Task: estimate the r²SCAN result for ScHf₃ [Pmm2, No. 25].
Answer: resistivity times mean free path along worst axis 29.0 ×10⁻¹⁶ Ω m²

Task: estimate the r2SCAN+rVV10 result for LaAgGeTe₃ [P2₁/m, No. 11].
Answer: gap slope with pressure -125 meV/GPa, calculated gap slope with log volume 4.66 eV and hydrostatic bulk modulus 37.2 GPa

Q: What does r²SCAN give for Sc2CrRe3 [R-3m]?
A: The field gradient Vzz (Sc) is -0.52 ×10²¹ V/m², the field gradient's asymmetry (Sc) is 0.00, the quadrupole coupling size (Sc) is 2.74 MHz, the highest NQR line (Sc) is 0.587 MHz, the field gradient Vzz (Cr) is -3.90 ×10²¹ V/m² and the field gradient's asymmetry (Cr) is 0.00.

Task: estimate the r²SCAN result for Ba₂TiOF₆ [Cc, No. 9].
Answer: bulk modulus 62 GPa

Q: What does r²SCAN give for Sr₂NpHfO₆ [C2/m, No. 12]?
A: The formation energy is -3.5 eV per atom.

Q: What does r²SCAN give for Hf2FePdCu2Al2 [P-4m2]?
A: The shear modulus is 55.4 GPa, the Young's modulus is 148 GPa, the Poisson ratio is 0.34, the density is 9.68 g/cm³, the hydrostatic bulk modulus is 151 GPa and the universal anisotropy index is 0.63.

Task: estimate the r²SCAN result for Pt2AuIn2 [P4/mbm].
Answer: electrons per atom (filled shells, Pt 5d) 9.1, band centre from the Fermi level (filled shells, Pt 5d) -3.27 eV, electrons per atom (filled shells, Au 5d) 9.7, band centre from the Fermi level (filled shells, Au 5d) -4.03 eV, electrons per atom (filled shells, In 5s) 1.1 and band centre from the Fermi level (filled shells, In 5s) -6.36 eV

Q: What does r²SCAN give for Sc₃Hf₂TiN₆ [C2/m, No. 12]?
A: The wavelength (dip in reflectance) is 500 nm and the reflectance (dip in reflectance) is 5 %.

Q: What does r²SCAN give for SrAgHg₂F₈ [I4̄m2, No. 119]?
A: The nearest neighbours (Ag–F) is 2.37 Å, the nearest neighbours (Hg–F) is 2.40 Å and the nearest neighbours (Sr–F) is 2.47 Å.

Task: estimate the r2SCAN+rVV10 result for Ba₃ZnGa [Cmcm, No. 63].
Answer: electrons per atom (filled shells, Ga 4p) 3.3 and band centre from the Fermi level (filled shells, Ga 4p) -0.85 eV

Q: What does r²SCAN give for CsSrGaF6 [P312]?
A: The electrons per atom (filled shells, F 2p) is 5.7 and the band centre from the valence band top (filled shells, F 2p) is -0.96 eV.

Q: What does r2SCAN+rVV10 give for C₉H₉Br₂CuN₂ [C2/m, No. 12]?
A: The electrons per atom (filled shells, N 2p) is 2.9, the band centre from the valence band top (filled shells, N 2p) is -6.21 eV, the electrons per atom (filled shells, H 1s) is 0.6, the band centre from the valence band top (filled shells, H 1s) is -7.13 eV, the electrons per atom (filled shells, Cu 3d) is 9.8 and the band centre from the valence band top (filled shells, Cu 3d) is -0.86 eV.

Q: What does r²SCAN give for V₃FeN [Cmcm, No. 63]?
A: The resistivity times mean free path along worst axis is 21.7 ×10⁻¹⁶ Ω m².

Task: estimate the r2SCAN+rVV10 result for Rb₅Br₄F [I4, No. 79].
Answer: electron mass (in the ab plane) 0.41 m_e and electron mass (along c) 0.39 m_e

Task: estimate the r2SCAN with spin–orbit coupling result for LiCaAcSe₃ [P2₁/m, No. 11].
Answer: valence spin splitting 0.00 meV, valence spin splitting coefficient α 0.00 eV Å, conduction spin splitting 0.00 meV and conduction spin splitting coefficient α 0.00 eV Å

Q: What does r²SCAN give for BaIrF6 [R-3]?
A: The hole mass (in the ab plane) is 13 m_e and the hole mass (along c) is 11 m_e.

Task: estimate the r2SCAN+rVV10 result for TlUSe3 [C2/m].
Answer: calculated band gap 0.3 eV

Q: What does r²SCAN give for LiLa₂InS₅ [Cmc2₁, No. 36]?
A: The volume is 22 Å³ per atom.

Task: estimate the r²SCAN result for CaHfZr₂N₄ [Imma, No. 74].
Answer: mean Bader charge (Ca) 1.36 e, mean Bader charge (Hf) 2.17 e, mean Bader charge (Zr) 2.09 e and mean Bader charge (N) -1.93 e

Q: What does r²SCAN give for Sr₂Pd₃PtSi₄ [P4̄m2, No. 115]?
A: The width of hyperbolic range is 0.00 eV and the mean interband ε2 from 800 to 2500 nm is 37.

Q: What does r²SCAN give for Mg₈Rh₂Ag [C2/m, No. 12]?
A: The volume is 18 Å³ per atom.

Q: What does r²SCAN give for ZrVSi [I4/mmm, No. 139]?
A: The states at the Fermi level per eV per atom of its element (Zr 4d) is 0.45, the states at the Fermi level per eV per atom of its element (V 3d) is 0.64 and the states at the Fermi level per eV per atom of its element (Si 3p) is 0.12.

Task: estimate the r²SCAN result for RbCd(SO₄)₂ [P3̄, No. 147].
Answer: site moments (Cd) 0.04 μB

Q: What does r²SCAN give for Sr4Nb2O9 [P1]?
A: The nearest neighbours (Nb–O) is 1.85 Å and the nearest neighbours (Sr–O) is 2.33 Å.